Computed values

## La4Ni3PtO10 (space group P-1, triclinic), -2% equibiaxial strain in (001)
HSE06 hybrid DFT results
maximum atom-resolved spin moment: 1.719 μ_B
strain energy: 7.889 meV atom⁻¹
average of the two in-plane principal stresses (tension taken as positive): -4.657 GPa

## HfCo5 (space group Cmmm, orthorhombic)
HSEsol results
magnetic moment per atom: 1.21 μB/atom

## Mg2Cd3S3Se2 (space group Imm2, orthorhombic), uniaxial strain ε = -1% along [001]
HSE06 hybrid DFT results
calculated band-gap energy: 2.39 eV

## Y8Se3 (space group R-3m, rhombohedral)
r²SCAN+rVV10 results
mass per unit volume: 4.943 g/cm3
nearest-neighbor distance averaged over all atoms: 3.116 Å
lattice parameter along the a axis: 3.831 Å
lattice parameter c: 75.17 Å
mean distance between the Y site and its first-shell neighbors: 3.225 Å

## Ga2SbAs (space group Cm, monoclinic)
r2SCAN meta-GGA results
electronic density of states near the Fermi level (within about 0.4 eV): 0.034 states/eV per atom

## BaBi2ZrO6 (space group R3, rhombohedral)
HSE06 hybrid DFT results
ΔH_f: -2.19 eV/atom

## TiMnO4 (space group P2_1/c, monoclinic), -2% equibiaxial strain in (001)
r2SCAN meta-GGA results
calculated direct band gap: 1.196 eV

## Pb4HfZr3S12 (space group Pm)
B1WC results
calculated direct band gap: 2.196 eV

## Ca5Ir3S12 (space group P-62m, hexagonal), uniaxial strain ε = +1.6% along [1-100]
vdW-DF3-opt1 results
electronic density of states near the Fermi level (within about 0.4 eV): 0.677 states/eV per atom

## B6NAs5 (space group Pmm2)
DFT (PBEsol) results
cell volume per atom: 12.2 Å³ per atom

## Li2GaMnSe4 (space group P2/m, monoclinic), ↑↓↑↓ spin stacking of (010) planes
N12 results
calculated band-gap energy: 0.00 eV

## MoSi2-type Au2Al
r2SCAN meta-GGA results
B_0: 149 GPa

## Zr2RuGe2 (space group P4/mbm, tetragonal)
DFT (PBEsol) results
ΔH_f: -0.82 eV/atom

## TaSn2PtS8 (space group P2/m, monoclinic)
HSE06 hybrid DFT results
remark: doubtful: it includes the strain energy of another functional's geometry
ΔH_f: -0.51 eV/atom

## CsKZn2Bi2 (space group P-3m1, trigonal)
BLYP results
B_0: 21 GPa

## YWF6 (space group Fm-3m), +1% biaxial strain in the (001) plane
r2SCAN meta-GGA results
electronic density of states near the Fermi level (within about 0.2 eV): 1.736 states/eV per atom
strain energy: 2.451 meV atom⁻¹
average of the two in-plane principal stresses (tension taken as positive): 2.394 GPa

## Sb4S2Se3Te (space group Pm, monoclinic)
rev-vdW-DF2 results
mean distance between the Sb site and its first-shell neighbors: 2.863 Å

## MgHg3Te4 (space group P-4m2, tetragonal)
vdW-DF-cx results
cell volume per atom: 34.1 Å³ per atom

## NbCo3NiAg (space group R3m)
DFT (PBEsol) results
electronic density of states near the Fermi level (within about 0.2 eV): 1.067 states/eV per atom
spin polarisation in the vicinity of the Fermi level: -43.86 %
maximum atom-resolved spin moment: 0.877 μ_B

## BeAg2PbTe4 (space group Ama2, orthorhombic)
TASK results
electronic density of states near the Fermi level (within about 0.4 eV): 0.397 states/eV per atom

## Ag2Zn2AlGaSe6 (space group P1, triclinic), -4.5% uniaxial deformation along [010], cell otherwise fixed
HISS results
electron band mass: 0.16 m0

## Ta2CoIrGe2 (space group Pmc2_1, orthorhombic), +2.4% equibiaxial strain in (100)
r2SCAN meta-GGA results
cell volume per atom: 15.0 Å³ per atom

## V2Pd3Pt3 (space group Pmmm, orthorhombic)
PBEsol+SOC results
electronic density of states near the Fermi level (within about 0.2 eV): 0.911 states/eV per atom
maximum atom-resolved spin moment: 0.387 μ_B
magnitude of the largest atomic orbital magnetic moment: 0.012 μ_B

## Sc4RuIr (space group I422, tetragonal), pressurized to 4 GPa
TM results
cell volume per atom: 19.1 Å³ per atom

## C7H6Cl4N2O2 (space group Cc)
r²SCAN+D3(BJ) results
hole conductivity effective mass (directional harmonic mean): 5.506 m0

## ZrCoGe (space group Pnma, orthorhombic), +0.5% equibiaxial strain in (001)
r2SCAN meta-GGA results
cell volume per atom: 15.4 Å³ per atom

## NiPtAg4Cu10 (space group Pm, monoclinic)
r²SCAN+SOC results
calculated band-gap energy: 0.00 eV

## TiCu2Al5 (space group I4/mmm, tetragonal)
r2SCAN meta-GGA results
mass per unit volume: 4.515 g/cm3
nearest-neighbor distance averaged over all atoms: 2.594 Å
lattice parameter along the a axis: 3.970 Å
lattice parameter c: 14.46 Å
average Cu-site bond length (12 nearest neighbors): 2.640 Å

## Tl2LiMnH6 (space group P-3m1, trigonal), pressurized to 2 GPa
DFT-LDA results
electronic density of states near the Fermi level (within about 0.2 eV): 0.315 states/eV per atom
spin polarisation in the vicinity of the Fermi level: -87.85 %
maximum atom-resolved spin moment: 1.492 μ_B
magnetocrystalline anisotropy per atom (positive favours an easy axis over an easy plane): -0.028 meV atom⁻¹
K_u: -0.445 MJ/m³
local orbital moment on the most magnetic species: 0.005 μ_B

## PtPd3Ni4 (space group Cm, monoclinic), FM ordering
DFT (PBEsol) results
magnetic moment per atom: 0.53 μB/atom

## W2Re2Se5Te3 (space group P3m1, trigonal)
rev-vdW-DF2 results
magnetic moment per atom: 0.04 μB/atom

## HfVO4 (space group P-421m)
DFT (PBEsol) results
cell volume per atom: 11.1 Å³ per atom